Within r²SCAN, cubic ZnCu2Hf (Fm-3m) is found to have a r2SCAN electron-phonon resistivity at 300 K in the lowest-resistivity direction of 17.11 micro-ohm cm, a r2SCAN electrical resistivity anisotropy ratio (max/min) of 1, a ρph(77 K) from Ziman's formula with r2SCAN of 3.38 micro-ohm cm, a phonon-limited (1/ρ)(dρ/dT) at T = 300 K from r2SCAN of 0.348 % per K, a Drude mean free time of electrons at 300 K from the r2SCAN functional of 11.7 fs and a r2SCAN plasma frequency of 4.95 eV.
Nb3Te (Pm-3n) was studied in r²SCAN, where its r2SCAN electron-phonon resistivity at 300 K in the lowest-resistivity direction equals 34.01 micro-ohm cm.
cubic BiTh (Fm-3m) was studied in r²SCAN, where its r2SCAN electron-phonon resistivity at 300 K in the lowest-resistivity direction equals 32.11 micro-ohm cm, its r2SCAN electrical resistivity anisotropy ratio (max/min) equals 1, its ρph(77 K) from Ziman's formula with r2SCAN equals 7.37 micro-ohm cm, its phonon-limited (1/ρ)(dρ/dT) at T = 300 K from r2SCAN equals 0.34 % per K, its Drude mean free time of electrons at 300 K from the r2SCAN functional equals 7.3 fs and its r2SCAN plasma frequency equals 4.55 eV.
hexagonal BeTaB (P63/mmc) was studied in r²SCAN, where its r2SCAN electron-phonon resistivity at 300 K in the lowest-resistivity direction equals 9.15 micro-ohm cm, its r2SCAN electrical resistivity anisotropy ratio (max/min) equals 1.09, its ρph(77 K) from Ziman's formula with r2SCAN equals 0.99 micro-ohm cm, its phonon-limited TCR at 300 K equals 0.46 % per K, its Drude mean free time of electrons at 300 K from the r2SCAN functional equals 59.4 fs and its r2SCAN plasma frequency equals 2.92 eV.
tetragonal WGeSi (P4/nmm) was studied in r²SCAN, where its r2SCAN electron-phonon resistivity at 300 K in the lowest-resistivity direction equals 9.75 micro-ohm cm, its r2SCAN electrical resistivity anisotropy ratio (max/min) equals 1.33, its ρph(77 K) from Ziman's formula with r2SCAN equals 1.39 micro-ohm cm, its phonon-limited (1/ρ)(dρ/dT) at T = 300 K from r2SCAN equals 0.39 % per K, its Drude mean free time of electrons at 300 K from the r2SCAN functional equals 51.7 fs and its r2SCAN plasma frequency equals 2.85 eV.
Within r²SCAN, hexagonal ScBC (P63/mmc) is found to have a r2SCAN electron-phonon resistivity at 300 K in the lowest-resistivity direction of 6.19 micro-ohm cm, a r2SCAN electrical resistivity anisotropy ratio (max/min) of 1.14, a ρph(77 K) from Ziman's formula with r2SCAN of 0.16 micro-ohm cm, a phonon-limited TCR at 300 K of 0.56 % per K, a Drude mean free time of electrons at 300 K from the r2SCAN functional of 34.5 fs and a r2SCAN plasma frequency of 4.69 eV.
Within r²SCAN, Ti3Mo2Zn (P-3m1) is found to have a r2SCAN electron-phonon resistivity at 300 K in the lowest-resistivity direction of 45.84 micro-ohm cm, a r2SCAN electrical resistivity anisotropy ratio (max/min) of 1.14, a ρph(77 K) from Ziman's formula with r2SCAN of 6.39 micro-ohm cm, a phonon-limited (1/ρ)(dρ/dT) at T = 300 K from r2SCAN of 0.37 % per K, a Drude mean free time of electrons at 300 K from the r2SCAN functional of 7.7 fs and a r2SCAN plasma frequency of 3.66 eV.
Within r²SCAN, ScSe (P63/mmc) is found to have a r2SCAN electron-phonon resistivity at 300 K in the lowest-resistivity direction of 23.30 micro-ohm cm, a r2SCAN electrical resistivity anisotropy ratio (max/min) of 1.93, a ρph(77 K) from Ziman's formula with r2SCAN of 4.77 micro-ohm cm, a phonon-limited (1/ρ)(dρ/dT) at T = 300 K from r2SCAN of 0.369 % per K, a Drude mean free time of electrons at 300 K from the r2SCAN functional of 11.1 fs and a r2SCAN plasma frequency of 3.59 eV.
orthorhombic Al2Ba3Si2 (Immm) was studied in r²SCAN, where its r2SCAN electron-phonon resistivity at 300 K in the lowest-resistivity direction equals 42.66 micro-ohm cm.
CrB-type CaSi was studied in r²SCAN, where its r2SCAN electron-phonon resistivity at 300 K in the lowest-resistivity direction equals 23.69 micro-ohm cm, its r2SCAN electrical resistivity anisotropy ratio (max/min) equals 2.89, its ρph(77 K) from Ziman's formula with r2SCAN equals 3.75 micro-ohm cm, its phonon-limited (1/ρ)(dρ/dT) at T = 300 K from r2SCAN equals 0.392 % per K, its Drude relaxation time at 300 K equals 18.1 fs and its r2SCAN plasma frequency equals 2.71 eV.
trigonal AlLaSi2 (P-3m1) was studied in r²SCAN, where its r2SCAN electron-phonon resistivity at 300 K in the lowest-resistivity direction equals 20.11 micro-ohm cm, its r2SCAN electrical resistivity anisotropy ratio (max/min) equals 9.19, its ρph(77 K) from Ziman's formula with r2SCAN equals 3.38 micro-ohm cm, its phonon-limited TCR at 300 K equals 0.39 % per K, its Drude mean free time of electrons at 300 K from the r2SCAN functional equals 11.9 fs and its r2SCAN plasma frequency equals 3.78 eV.
Within r²SCAN, ThPtAl (P-62m) is found to have a r2SCAN electron-phonon resistivity at 300 K in the lowest-resistivity direction of 26.24 micro-ohm cm.
anti-CdI2-type Ti2O (P-3m1) was studied in r²SCAN, where its r2SCAN electron-phonon resistivity at 300 K in the lowest-resistivity direction equals 12.32 micro-ohm cm.
Ta3CAs2 (P63/mmc) was studied in r²SCAN, where its r2SCAN electron-phonon resistivity at 300 K in the lowest-resistivity direction equals 22.39 micro-ohm cm, its r2SCAN electrical resistivity anisotropy ratio (max/min) equals 1.06, its ρph(77 K) from Ziman's formula with r2SCAN equals 3.32 micro-ohm cm, its phonon-limited (1/ρ)(dρ/dT) at T = 300 K from r2SCAN equals 0.383 % per K, its Drude mean free time of electrons at 300 K from the r2SCAN functional equals 15.8 fs and its r2SCAN plasma frequency equals 3.68 eV.
hexagonal Hg2Na (P6/mmm) was studied in r²SCAN, where its r2SCAN electron-phonon resistivity at 300 K in the lowest-resistivity direction equals 19.74 micro-ohm cm.
Within r²SCAN, hexagonal Al6Fe2NaSi3 (P6/mmm) is found to have a r2SCAN electron-phonon resistivity at 300 K in the lowest-resistivity direction of 21.23 micro-ohm cm, a r2SCAN electrical resistivity anisotropy ratio (max/min) of 1.03, a ρph(77 K) from Ziman's formula with r2SCAN of 2.07 micro-ohm cm, a phonon-limited (1/ρ)(dρ/dT) at T = 300 K from r2SCAN of 0.40 % per K, a Drude mean free time of electrons at 300 K from the r2SCAN functional of 19.9 fs and a r2SCAN plasma frequency of 3.36 eV.
tetragonal Al2In2Ba (I4/mmm) was studied in r²SCAN, where its r2SCAN electron-phonon resistivity at 300 K in the lowest-resistivity direction equals 12.76 micro-ohm cm, its r2SCAN electrical resistivity anisotropy ratio (max/min) equals 3.5, its ρph(77 K) from Ziman's formula with r2SCAN equals 2.99 micro-ohm cm, its phonon-limited (1/ρ)(dρ/dT) at T = 300 K from r2SCAN equals 0.357 % per K, its Drude relaxation time at 300 K equals 17.9 fs and its r2SCAN plasma frequency equals 4.04 eV.
rock-salt ZrC (Fm-3m) was studied in r²SCAN, where its r2SCAN electron-phonon resistivity at 300 K in the lowest-resistivity direction equals 18.17 micro-ohm cm, its r2SCAN electrical resistivity anisotropy ratio (max/min) equals 1, its ρph(77 K) from Ziman's formula with r2SCAN equals 0.92 micro-ohm cm, its phonon-limited TCR at 300 K equals 0.50 % per K, its Drude mean free time of electrons at 300 K from the r2SCAN functional equals 25.9 fs and its r2SCAN plasma frequency equals 3.22 eV.
tetragonal LaCl2 (I4/mmm) was studied in r²SCAN, where its r2SCAN electron-phonon resistivity at 300 K in the lowest-resistivity direction equals 23.97 micro-ohm cm, its r2SCAN electrical resistivity anisotropy ratio (max/min) equals 57.91, its ρph(77 K) from Ziman's formula with r2SCAN equals 6.52 micro-ohm cm, its phonon-limited (1/ρ)(dρ/dT) at T = 300 K from r2SCAN equals 0.35 % per K, its Drude mean free time of electrons at 300 K from the r2SCAN functional equals 17.6 fs and its r2SCAN plasma frequency equals 2.79 eV.
Within r²SCAN, hexagonal AlGa2Y2Si (P-6m2) is found to have a r2SCAN electron-phonon resistivity at 300 K in the lowest-resistivity direction of 16.53 micro-ohm cm, a r2SCAN electrical resistivity anisotropy ratio (max/min) of 1.99, a ρph(77 K) from Ziman's formula with r2SCAN of 2.98 micro-ohm cm, a phonon-limited (1/ρ)(dρ/dT) at T = 300 K from r2SCAN of 0.37 % per K, a Drude mean free time of electrons at 300 K from the r2SCAN functional of 13.0 fs and a r2SCAN plasma frequency of 4.36 eV.
tetragonal Be5Pd3 (P4/mmm) was studied in r²SCAN, where its r2SCAN electron-phonon resistivity at 300 K in the lowest-resistivity direction equals 12.24 micro-ohm cm, its r2SCAN electrical resistivity anisotropy ratio (max/min) equals 1.25, its ρph(77 K) from Ziman's formula with r2SCAN equals 1.65 micro-ohm cm, its phonon-limited TCR at 300 K equals 0.408 % per K, its Drude mean free time of electrons at 300 K from the r2SCAN functional equals 9.4 fs and its r2SCAN plasma frequency equals 6.32 eV.
Within r²SCAN, orthorhombic AlLuC (Cmcm) is found to have a r2SCAN electron-phonon resistivity at 300 K in the lowest-resistivity direction of 12.38 micro-ohm cm, a r2SCAN electrical resistivity anisotropy ratio (max/min) of 2.24, a ρph(77 K) from Ziman's formula with r2SCAN of 1.72 micro-ohm cm, a phonon-limited (1/ρ)(dρ/dT) at T = 300 K from r2SCAN of 0.46 % per K, a Drude mean free time of electrons at 300 K from the r2SCAN functional of 31.1 fs and a r2SCAN plasma frequency of 2.90 eV.
cubic ZnBe4Pd (F-43m) was studied in r²SCAN, where its r2SCAN electron-phonon resistivity at 300 K in the lowest-resistivity direction equals 11.04 micro-ohm cm, its r2SCAN electrical resistivity anisotropy ratio (max/min) equals 1, its ρph(77 K) from Ziman's formula with r2SCAN equals 0.97 micro-ohm cm, its phonon-limited TCR at 300 K equals 0.462 % per K, its Drude mean free time of electrons at 300 K from the r2SCAN functional equals 22.1 fs and its r2SCAN plasma frequency equals 4.48 eV.
Within r²SCAN, tetragonal AuPd2Lu (I4/mmm) is found to have a r2SCAN electron-phonon resistivity at 300 K in the lowest-resistivity direction of 7.09 micro-ohm cm.